Calculated properties

Calculations on the gas-phase dissociative ionization e⁻ + Ta(NtBu)(NEt2)2 → Ta(NEt2)2⁺ (rearranged) + NtBu + 2 e⁻ with PBE0-D3(BJ)//ωB97X-D3(BJ) (remark: not checked against measurements; a ground state's spin is unsure) yield a thermochemical threshold energy at 0 K of 11.25 eV.
With B2GP-PLYP-D3(BJ)//ωB97X-D3(BJ), we obtain for the gas-phase ion-pair formation e⁻ + SnMe3(CH2SiMe3) → SnMe2(CH2SiMe3)⁺ + CH3⁻ + e⁻ (remark: not checked against measurements) a thermochemical threshold energy at 0 K of 8.92 eV.
With r2SCAN-D4//ωB97X-D3(BJ), we obtain for the gas-phase dissociative ionization e⁻ + Rh(acac)(chd) → Rh(acac)⁺ + chd + 2 e⁻ (acac: acetylacetonato, chd: 1,3-cyclohexadiene) (remark: not checked against measurements) a thermochemical threshold energy at 0 K of 10.20 eV.
Calculations on the gas-phase ion-pair formation e⁻ + AlMe(nPr) → AlMe⁺ + nPr⁻ + e⁻ with B2GP-PLYP-D3(BJ)//ωB97X-D3(BJ) (remark: not checked against measurements) yield a thermochemical threshold energy at 0 K of 9.45 eV.